Calculated properties

r2SCAN predicts that InNi2Sc8 (C2/m, no. 12) has a n(Sc 3d) per atom summed over filled states of 1.8, a scandium 3d band centre (filled states only, Fermi level at zero) of -1.35 eV, a n(Ni 3d) per atom summed over filled states of 8.8, a nickel 3d band centre (filled states only, Fermi level at zero) of -2.40 eV, a n(In 5s) per atom summed over filled states of 1.3 and an indium 5s band centre (filled states only, Fermi level at zero) of -5.89 eV.

r2SCAN+U predicts that Ni3MnP4O16 (Pm, no. 6) has a n(O 2p) per atom summed over filled states of 5.0 and an oxygen 2p band centre (filled states only, Fermi level at zero) of -3.52 eV.

r2SCAN predicts that AgK4Rb3F8 (C2/m, no. 12) has a n(F 2p) per atom summed over filled states of 5.8 and a F 2p-band center vs. VBM (occupied states) of -1.96 eV.

r2SCAN+U predicts that AcNiCsF6 (Imma, no. 74) has a n(Cs 5p) per atom summed over filled states of 5.9, a Cs 5p-band center vs. VBM (occupied states) of -5.61 eV, a n(Ni 3d) per atom summed over filled states of 8.1, a Ni 3d-band center vs. VBM (occupied states) of -1.49 eV, a n(Ac 6d) per atom summed over filled states of 0.8 and an Ac 6d-band center vs. VBM (occupied states) of -3.38 eV.

r2SCAN+rVV10 gives Au3La2As3 (P6_3/mcm, no. 193) a n(As 4s) per atom summed over filled states of 1.6, an arsenic 4s band centre (filled states only, Fermi level at zero) of -11.37 eV, a n(As 4p) per atom summed over filled states of 3.9 and an arsenic 4p band centre (filled states only, Fermi level at zero) of -3.21 eV.

r2SCAN predicts that Sn2AlGa2RhSc3 (Amm2, no. 38) has a n(Sn 5p) per atom summed over filled states of 3.1 and a tin 5p band centre (filled states only, Fermi level at zero) of -3.24 eV.

r2SCAN gives Fr2RbAmF6 (R-3m) a n(F 2p) per atom summed over filled states of 5.7 and a F 2p-band center vs. VBM (occupied states) of -4.74 eV.

r2SCAN+U predicts that Fe3Rb5O6 (I-42d, no. 122) has a n(Rb 4p) per atom summed over filled states of 6.0, a Rb 4p-band center vs. VBM (occupied states) of -10.83 eV, a n(Fe 3d) per atom summed over filled states of 6.0, a Fe 3d-band center vs. VBM (occupied states) of -3.66 eV, a n(O 2p) per atom summed over filled states of 5.3 and an O 2p-band center vs. VBM (occupied states) of -2.28 eV.

r2SCAN+rVV10 predicts that C6H10Ag2I2N2S2 (P-1, no. 2) has a n(H 1s) per atom summed over filled states of 0.6, a H 1s-band center vs. VBM (occupied states) of -6.09 eV, a n(S 3p) per atom summed over filled states of 4.3, a S 3p-band center vs. VBM (occupied states) of -2.69 eV, a n(I 5p) per atom summed over filled states of 5.5 and an I 5p-band center vs. VBM (occupied states) of -1.66 eV.

r2SCAN predicts that WPtBaO6 (P312, no. 149) has a n(O 2p) per atom summed over filled states of 4.9 and an O 2p-band center vs. VBM (occupied states) of -3.49 eV.

r2SCAN gives K3(BF4)F2 (Cmc21) a n(K 3p) per atom summed over filled states of 6.0, a K 3p-band center vs. VBM (occupied states) of -10.30 eV, a n(B 2p) per atom summed over filled states of 0.8, a B 2p-band center vs. VBM (occupied states) of -5.97 eV, a n(F 2p) per atom summed over filled states of 5.7 and a F 2p-band center vs. VBM (occupied states) of -2.46 eV.

r2SCAN+rVV10 gives Ga2SO9TeH2 (P2_1/m, no. 11) a n(O 2p) per atom summed over filled states of 4.9 and an O 2p-band center vs. VBM (occupied states) of -2.78 eV.

r2SCAN predicts that Ga5Ag7Y (Imm2, no. 44) has a n(Ga 4p) per atom summed over filled states of 2.5 and a gallium 4p band centre (filled states only, Fermi level at zero) of -3.92 eV.

r2SCAN gives K2SnF6·H2O (Fddd, no. 70) a n(O 2p) per atom summed over filled states of 5.0, an O 2p-band center vs. VBM (occupied states) of -2.15 eV, a n(H 1s) per atom summed over filled states of 0.4, a H 1s-band center vs. VBM (occupied states) of -5.79 eV, a n(F 2p) per atom summed over filled states of 5.7 and a F 2p-band center vs. VBM (occupied states) of -2.29 eV.

r2SCAN gives Sn2IrSr (Cmcm, no. 63) a n(Ir 5d) per atom summed over filled states of 8.3, an iridium 5d band centre (filled states only, Fermi level at zero) of -2.57 eV, a n(Sn 5s) per atom summed over filled states of 1.5, a tin 5s band centre (filled states only, Fermi level at zero) of -7.60 eV, a n(Sn 5p) per atom summed over filled states of 2.9 and a tin 5p band centre (filled states only, Fermi level at zero) of -3.06 eV.

r2SCAN predicts that ZnNaF4 (P2_1/c, no. 14) has a n(Zn 3d) per atom summed over filled states of 9.6, a Zn 3d-band center vs. VBM (occupied states) of -4.43 eV, a n(F 2p) per atom summed over filled states of 5.7 and a F 2p-band center vs. VBM (occupied states) of -1.47 eV.